Relaxed structures from a DFT study of Si on Al's site at the perfect basal screw dislocation in AlN (P63mc)

They can include metastable forms and reference structures, such as a clean host or a free molecule. Learned potentials proposed many of the starting structures, and made any amorphous part.

The defect in the dipole's cell (Al287N288Si, net moment 1 μB), relaxed in r2SCAN:
576
Lattice="16.2484 -14.9327 1.5532 16.1962 14.9327 -1.5536 0 0 12.4276" pbc="T T T"
N 22.728 7.16 -0.669
Al 10.137 7.748 -0.585
Al 20.936 7.767 -0.487
N 20.939 9.665 -0.462
N 20.926 4.708 -0.389
Al 11.944 5.276 -0.385
N 11.934 7.168 -0.433
N 17.326 7.182 -0.373
Al 15.531 7.768 -0.361
N 15.535 9.662 -0.358
Al 11.94 10.234 -0.439
Al 17.328 10.257 -0.357
N 15.538 4.687 -0.286
Al 17.327 5.288 -0.301
N 17.327 12.152 -0.285
Al 15.534 12.741 -0.256
N 11.927 2.187 -0.167
Al 20.914 2.812 -0.24
N 17.321 2.198 -0.138
Al 15.53 2.79 -0.141
N 15.57 -0.296 0.107
Al 17.358 0.301 0.076
N 20.968 -0.303 0.154
Al 11.959 0.286 0.154
Al 22.745 0.313 0.228
N 3.774 2.202 0.186
Al 29.057 2.793 0.184
Al 15.564 -2.194 0.259
N 10.201 -0.311 0.348
N 11.963 -2.801 0.354
Al 20.979 -2.202 0.385
N 25.418 2.177 0.351
Al 10.177 -2.196 0.499
Al 7.441 2.788 0.522
N 10.161 -5.277 0.618
Al 22.765 -4.69 0.649
N 22.751 -2.806 0.646
N 7.439 4.683 0.587
Al 25.448 5.269 0.601
Al 6.536 -4.673 0.926
Al 23.643 7.759 0.86
N 26.397 -5.295 0.956
N 6.523 -2.774 0.958
Al 23.675 2.788 1.024
N 23.663 4.687 0.959
Al 9.225 5.265 0.958
N 9.217 7.161 0.951
Al 26.414 -2.215 1.085
N 20.021 7.188 1.082
Al 12.838 7.76 1.128
N 12.844 9.651 1.122
Al 20.026 10.254 1.109
N 28.202 -2.809 1.216
Al 4.732 -2.198 1.171
N 9.178 2.184 1.234
N 12.847 4.683 1.195
Al 20.02 5.296 1.165
N 14.633 7.174 1.193
Al 18.227 7.774 1.172
N 18.23 9.668 1.187
Al 14.634 10.25 1.198
N 26.464 -0.331 1.274
Al 6.481 0.325 1.306
N 19.996 2.2 1.346
N 18.229 4.697 1.258
Al 14.637 5.279 1.253
N 14.638 12.144 1.282
Al 18.227 12.742 1.276
N 4.72 -0.301 1.375
N 31.784 -0.294 1.447
Al 28.203 0.288 1.426
N 14.627 2.193 1.428
Al 12.838 2.789 1.372
Al 18.216 2.799 1.394
Al 1.123 0.304 1.466
Al 14.656 0.293 1.643
N 14.652 -12.734 1.674
Al 18.241 -12.132 1.701
N 12.877 -0.305 1.721
N 18.259 -0.292 1.658
Al 20.045 0.309 1.659
N 28.16 2.192 1.731
N 18.256 -10.234 1.842
N 14.663 -2.788 1.829
Al 18.261 -2.192 1.829
Al 4.682 2.808 1.782
N 12.869 -10.244 1.914
Al 14.661 -9.651 1.852
Al 20.048 -9.639 1.932
N 14.657 -7.755 1.914
Al 18.255 -7.16 1.932
N 18.26 -5.264 1.92
Al 14.66 -4.684 1.913
N 20.05 -2.78 1.935
Al 12.869 -2.201 1.877
Al 9.222 0.271 1.894
N 6.436 2.176 1.942
Al 26.382 2.793 1.896
N 20.049 -7.746 2.022
Al 12.86 -7.17 1.983
N 12.866 -5.277 1.995
Al 20.057 -4.678 1.997
N 23.748 -0.303 2.027
N 9.238 -2.781 2.097
N 26.379 4.684 2.11
Al 6.505 5.27 2.131
N 9.241 -7.763 2.166
Al 23.673 -7.178 2.248
N 23.683 -5.281 2.225
Al 9.248 -4.682 2.188
Al 23.689 -2.187 2.196
N 22.725 7.176 2.44
N 7.454 -5.269 2.452
Al 25.476 -4.692 2.487
Al 7.456 -2.189 2.499
Al 22.727 5.277 2.516
Al 10.133 7.758 2.519
N 25.469 -2.796 2.59
N 10.155 4.679 2.558
Al 20.932 7.772 2.617
N 20.938 9.669 2.645
N 3.822 -2.782 2.724
N 7.503 -0.295 2.71
N 22.657 2.185 2.697
N 20.928 4.71 2.718
Al 11.942 5.279 2.721
N 11.93 7.173 2.674
N 17.325 7.183 2.733
Al 15.53 7.769 2.746
Al 11.935 10.24 2.667
Al 17.327 10.258 2.75
Al 29.094 -2.2 2.796
Al 25.449 0.263 2.8
Al 10.151 2.793 2.777
N 15.535 4.689 2.821
Al 17.324 5.288 2.802
N 15.534 9.663 2.75
N 17.325 12.153 2.822
N 11.927 2.187 2.939
Al 20.904 2.813 2.856
Al 15.531 12.741 2.852
N 2.026 -0.292 2.994
N 29.109 -0.304 2.962
Al 3.807 0.312 2.978
Al 30.882 0.298 3.021
N 17.312 2.199 2.968
Al 15.524 2.792 2.965
N 17.343 -12.731 3.231
Al 15.555 -12.138 3.245
N 15.559 -0.296 3.216
Al 17.342 0.302 3.182
N 20.944 -0.299 3.274
Al 11.959 0.286 3.259
N 3.774 2.203 3.294
Al 29.065 2.795 3.295
N 15.563 -10.24 3.391
Al 17.355 -9.645 3.403
N 17.354 -2.781 3.39
Al 15.56 -2.195 3.366
Al 22.703 0.338 3.364
N 25.404 2.189 3.437
N 20.956 -10.226 3.486
Al 11.969 -9.65 3.496
N 11.955 -7.754 3.546
N 17.354 -7.749 3.477
Al 15.558 -7.164 3.468
N 15.562 -5.269 3.468
Al 17.356 -4.677 3.463
N 11.964 -2.799 3.46
Al 20.962 -2.199 3.491
N 10.201 -0.311 3.454
Al 20.96 -7.164 3.593
N 20.966 -5.265 3.571
Al 11.961 -4.691 3.556
Al 10.178 -2.196 3.605
Al 7.441 2.789 3.63
Al 10.158 -7.168 3.702
N 10.163 -5.271 3.726
Al 22.762 -4.675 3.747
N 22.747 -2.778 3.734
N 7.439 4.685 3.694
Al 25.449 5.28 3.704
N 22.753 -7.764 3.775
Al 6.535 -4.672 4.031
Al 23.643 7.77 3.968
N 26.388 -5.279 4.058
N 6.523 -2.773 4.064
Al 23.667 2.805 4.101
N 23.66 4.697 4.06
Al 9.225 5.271 4.064
N 9.215 7.17 4.057
Al 26.402 -2.197 4.183
N 20.019 7.192 4.187
Al 12.835 7.765 4.234
N 12.838 9.658 4.228
Al 20.025 10.257 4.215
N 28.188 -2.801 4.32
Al 4.732 -2.198 4.277
N 26.427 -0.31 4.349
N 9.178 2.184 4.342
N 12.844 4.685 4.301
Al 20.015 5.3 4.267
N 14.63 7.178 4.299
Al 18.224 7.776 4.277
N 18.23 9.67 4.293
Al 14.63 10.253 4.304
Al 6.481 0.325 4.412
N 19.984 2.208 4.448
N 18.224 4.702 4.364
Al 14.634 5.282 4.359
N 14.629 12.148 4.389
Al 18.227 12.743 4.382
N 4.721 -0.3 4.481
Al 28.183 0.291 4.522
N 14.621 2.194 4.535
Al 12.834 2.791 4.479
Al 18.204 2.804 4.497
N 31.779 -0.293 4.558
Al 1.12 0.304 4.575
N 14.657 -12.734 4.784
Al 18.241 -12.132 4.809
N 12.873 -0.305 4.829
N 18.241 -0.292 4.766
Al 14.649 0.294 4.75
Al 20.015 0.318 4.758
N 28.149 2.194 4.832
N 14.661 -2.788 4.937
Al 18.253 -2.193 4.936
Al 4.682 2.809 4.889
N 12.874 -10.243 5.024
N 18.256 -10.233 4.95
Al 14.665 -9.65 4.961
Al 20.048 -9.637 5.039
N 14.658 -7.754 5.022
Al 18.254 -7.159 5.04
N 18.258 -5.263 5.028
Al 14.66 -4.684 5.02
N 20.045 -2.779 5.046
Al 12.868 -2.2 4.985
Al 9.223 0.271 5.001
N 6.436 2.177 5.049
Al 26.373 2.801 4.991
N 20.049 -7.743 5.13
Al 12.863 -7.168 5.092
N 12.867 -5.275 5.103
Al 20.055 -4.677 5.105
N 23.736 -0.301 5.087
N 9.239 -2.778 5.204
N 26.376 4.688 5.213
Al 6.505 5.274 5.237
N 9.24 -7.755 5.272
N 23.678 -5.264 5.329
Al 9.249 -4.678 5.295
Al 23.683 -2.192 5.295
Al 23.67 -7.167 5.354
N 22.723 7.184 5.545
N 7.455 -5.262 5.56
Al 25.473 -4.68 5.592
Al 7.456 -2.189 5.606
Al 22.721 5.29 5.617
Al 10.131 7.764 5.626
N 25.463 -2.782 5.692
N 10.155 4.68 5.663
Al 20.929 7.778 5.723
N 3.822 -2.78 5.831
N 7.503 -0.295 5.817
N 22.644 2.189 5.762
N 20.924 4.719 5.821
Al 11.94 5.281 5.828
N 11.927 7.176 5.78
N 17.323 7.187 5.839
N 20.936 9.672 5.751
Al 11.931 10.246 5.774
Al 29.083 -2.196 5.902
Al 25.444 0.28 5.893
Al 10.15 2.794 5.884
N 15.531 4.691 5.927
Al 17.32 5.294 5.907
Al 15.529 7.772 5.852
N 15.534 9.665 5.855
Al 17.326 10.259 5.856
N 17.324 12.154 5.927
N 11.926 2.188 6.048
Al 20.889 2.827 5.951
Al 15.531 12.743 5.956
N 2.027 -0.292 6.1
N 29.081 -0.299 6.068
Al 3.808 0.312 6.084
Al 30.865 0.297 6.129
N 17.302 2.201 6.072
Al 15.516 2.795 6.07
N 17.343 -12.731 6.339
N 15.551 -0.297 6.324
Al 17.328 0.304 6.288
Al 15.554 -12.139 6.355
N 20.928 -0.289 6.363
Al 11.959 0.286 6.368
Al 22.67 0.356 6.402
N 3.774 2.203 6.4
Al 29.054 2.79 6.403
N 15.564 -10.241 6.5
Al 17.355 -9.644 6.512
N 17.353 -2.78 6.5
Al 15.558 -2.195 6.475
N 25.386 2.194 6.525
N 20.956 -10.225 6.592
Al 11.968 -9.65 6.603
N 17.354 -7.748 6.586
Al 15.558 -7.164 6.577
N 15.562 -5.269 6.576
Al 17.355 -4.677 6.572
N 11.964 -2.799 6.568
Al 20.956 -2.193 6.597
N 10.201 -0.31 6.563
N 11.954 -7.754 6.653
Al 20.96 -7.159 6.7
N 20.966 -5.258 6.68
Al 11.961 -4.691 6.664
Al 10.177 -2.196 6.713
Al 7.441 2.789 6.736
Al 10.158 -7.167 6.81
N 10.163 -5.269 6.834
N 22.748 -2.76 6.844
N 7.438 4.684 6.8
Al 25.448 5.279 6.809
N 22.753 -7.759 6.88
Al 22.761 -4.666 6.857
Al 6.535 -4.671 7.139
Al 23.641 7.766 7.078
N 26.383 -5.27 7.163
N 6.523 -2.772 7.171
Al 23.659 2.827 7.156
N 23.654 4.704 7.154
Al 9.224 5.27 7.169
N 9.213 7.168 7.16
Al 26.387 -2.187 7.295
N 20.018 7.198 7.293
Al 12.836 7.766 7.34
N 12.842 9.657 7.33
Al 20.025 10.256 7.324
N 28.176 -2.792 7.428
Al 4.732 -2.197 7.385
N 9.177 2.184 7.449
N 12.846 4.685 7.407
Al 20.008 5.311 7.37
N 14.631 7.178 7.406
Al 18.222 7.779 7.385
N 18.229 9.672 7.4
Al 14.633 10.253 7.41
N 26.369 -0.299 7.474
Al 6.481 0.325 7.519
N 19.963 2.218 7.54
N 18.22 4.707 7.467
Al 14.635 5.283 7.467
N 14.635 12.147 7.492
Al 18.226 12.742 7.489
N 4.721 -0.3 7.588
Al 28.152 0.286 7.638
N 14.624 2.195 7.645
Al 12.836 2.791 7.587
Al 18.187 2.813 7.598
N 31.78 -0.293 7.657
Al 1.12 0.304 7.678
Al 19.99 0.336 7.833
N 14.648 -12.735 7.89
Al 18.242 -12.131 7.916
N 12.874 -0.304 7.939
N 18.236 -0.292 7.869
Al 14.651 0.295 7.862
N 28.133 2.189 7.939
N 14.661 -2.788 8.046
Al 18.253 -2.192 8.045
Al 4.682 2.809 7.996
N 12.869 -10.246 8.132
N 18.257 -10.233 8.057
Al 14.661 -9.652 8.068
Al 20.048 -9.637 8.146
N 14.656 -7.755 8.13
Al 18.255 -7.157 8.147
N 18.261 -5.259 8.135
Al 14.659 -4.684 8.129
Al 12.867 -2.2 8.094
Al 9.223 0.271 8.109
Al 26.352 2.782 8.104
N 20.049 -7.743 8.236
Al 12.86 -7.17 8.201
N 12.866 -5.277 8.212
Al 20.057 -4.672 8.216
N 20.052 -2.766 8.16
N 23.638 -0.259 8.214
N 6.436 2.177 8.156
N 9.238 -2.78 8.312
N 26.364 4.672 8.319
Al 6.505 5.272 8.343
N 9.239 -7.757 8.378
N 23.677 -5.262 8.435
Al 9.248 -4.68 8.404
Al 23.661 -2.186 8.43
Al 23.67 -7.167 8.46
N 7.453 -5.265 8.668
Al 25.47 -4.675 8.702
Al 7.455 -2.189 8.713
Al 22.722 5.268 8.733
N 22.723 7.169 8.655
Al 10.135 7.755 8.727
N 25.448 -2.766 8.805
N 22.591 2.22 8.775
N 10.155 4.68 8.769
Al 20.931 7.771 8.832
N 3.821 -2.781 8.938
N 7.503 -0.295 8.924
N 20.911 4.731 8.926
Al 11.943 5.279 8.935
N 11.931 7.172 8.886
N 17.326 7.186 8.948
N 20.937 9.668 8.858
Al 11.938 10.241 8.879
Al 29.09 -2.195 9.007
Al 10.151 2.794 8.991
Al 20.845 2.858 9.043
N 15.536 4.69 9.035
Al 17.324 5.293 9.019
Al 15.53 7.771 8.959
N 15.534 9.664 8.962
Al 17.327 10.259 8.964
N 17.326 12.154 9.034
Al 25.411 0.273 9.088
Al 15.532 12.742 9.063
N 2.026 -0.292 9.205
N 29.098 -0.299 9.159
Al 3.808 0.312 9.191
Al 30.874 0.298 9.227
N 11.927 2.188 9.155
N 17.315 2.204 9.186
Al 15.524 2.794 9.182
N 17.341 -12.731 9.445
N 15.562 -0.295 9.434
N 20.981 -0.248 9.417
Al 17.344 0.306 9.404
Si 22.597 0.502 9.368
Al 15.552 -12.138 9.459
Al 11.959 0.287 9.476
N 3.773 2.203 9.507
Al 29.051 2.792 9.505
N 15.562 -10.241 9.606
Al 17.354 -9.644 9.618
N 17.355 -2.777 9.608
Al 15.56 -2.194 9.583
N 25.371 2.172 9.645
N 20.956 -10.226 9.698
Al 11.958 -9.657 9.711
N 17.354 -7.748 9.692
Al 15.558 -7.164 9.684
N 15.563 -5.269 9.683
Al 17.356 -4.675 9.68
N 11.963 -2.801 9.676
Al 20.984 -2.195 9.707
N 10.201 -0.311 9.67
N 11.949 -7.759 9.76
Al 20.961 -7.162 9.807
N 20.968 -5.263 9.785
Al 11.959 -4.693 9.772
Al 10.177 -2.196 9.821
Al 7.441 2.789 9.842
Al 10.152 -7.175 9.921
N 10.161 -5.276 9.943
N 7.439 4.684 9.907
Al 25.425 5.246 9.92
N 22.753 -7.762 9.986
Al 22.764 -4.673 9.97
N 22.754 -2.773 9.966
Al 6.534 -4.672 10.247
Al 23.64 7.762 10.184
N 26.393 -5.284 10.258
N 6.522 -2.773 10.279
Al 23.611 2.689 10.333
N 23.636 4.628 10.263
Al 9.226 5.268 10.277
N 9.218 7.167 10.268
Al 26.407 -2.197 10.413
N 20.02 7.194 10.405
Al 12.837 7.761 10.447
N 12.843 9.652 10.439
Al 20.027 10.254 10.431
N 28.196 -2.802 10.53
Al 4.732 -2.198 10.492
N 12.848 4.683 10.514
Al 20.016 5.306 10.493
N 14.633 7.175 10.513
Al 18.225 7.777 10.494
N 18.23 9.67 10.508
Al 14.634 10.251 10.518
N 26.457 -0.313 10.567
Al 6.481 0.325 10.626
N 9.177 2.184 10.555
N 18.228 4.7 10.578
Al 14.637 5.28 10.575
N 14.639 12.145 10.601
Al 18.227 12.741 10.596
N 4.72 -0.301 10.695
Al 28.198 0.291 10.736
N 20.008 2.215 10.659
Al 12.838 2.789 10.694
Al 18.216 2.803 10.716
N 31.781 -0.292 10.763
Al 1.121 0.304 10.785
N 14.627 2.194 10.752
N 14.647 -12.734 10.994
Al 18.241 -12.132 11.022
N 12.877 -0.305 11.045
N 18.282 -0.286 10.97
Al 14.654 0.294 10.968
Al 20.068 0.33 10.987
N 28.141 2.194 11.046
Al 18.266 -2.188 11.149
Al 4.682 2.808 11.103
N 12.867 -10.246 11.235
N 18.256 -10.234 11.163
Al 14.659 -9.652 11.173
N 14.656 -7.755 11.236
N 18.262 -5.261 11.241
Al 14.659 -4.684 11.235
N 14.661 -2.788 11.152
Al 12.868 -2.201 11.2
Al 9.222 0.271 11.215
Al 26.352 2.781 11.218
Al 20.047 -9.639 11.252
N 20.049 -7.746 11.341
Al 12.859 -7.172 11.306
Al 18.256 -7.158 11.253
N 12.866 -5.278 11.317
Al 20.059 -4.674 11.319
N 20.057 -2.77 11.252
N 6.436 2.177 11.262
N 9.237 -2.78 11.419
N 26.365 4.674 11.426
N 9.231 -7.777 11.486
N 23.684 -5.276 11.542
Al 9.247 -4.68 11.51
N 23.909 -0.421 11.516
Al 6.505 5.269 11.45
Al 23.672 -7.175 11.566
Al 23.73 -2.227 11.562
N 7.453 -5.268 11.774
Al 25.491 -4.712 11.81
Al 7.455 -2.189 11.82
Al 22.731 5.252 11.834
N 25.511 -2.841 11.917
N 10.156 4.679 11.877
N 3.822 -2.783 12.045
N 7.503 -0.295 12.031
N 22.662 2.18 12.043
Al 29.094 -2.2 12.115
Al 10.151 2.793 12.097
Al 25.502 0.238 12.175
N 2.026 -0.293 12.312
N 29.107 -0.302 12.275
Al 3.808 0.312 12.298
Al 30.881 0.298 12.338
N 17.341 -12.731 12.551
Al 15.552 -12.139 12.564
N 15.562 -10.241 12.711
Al 17.354 -9.645 12.724
N 17.359 -2.778 12.709
N 20.956 -10.227 12.805
Al 11.957 -9.657 12.815
N 17.354 -7.749 12.798
Al 15.558 -7.164 12.789
N 15.563 -5.269 12.788
Al 17.358 -4.676 12.785
N 11.95 -7.759 12.866
Al 20.959 -7.166 12.913
N 20.965 -5.27 12.89
Al 11.959 -4.694 12.877
Al 10.152 -7.177 13.021
N 22.753 -7.765 13.094
